CuScF2Cl2 [P4mm, no. 99] was studied in PBE+D3(BJ), where its formation energy equals -2.19 eV per atom.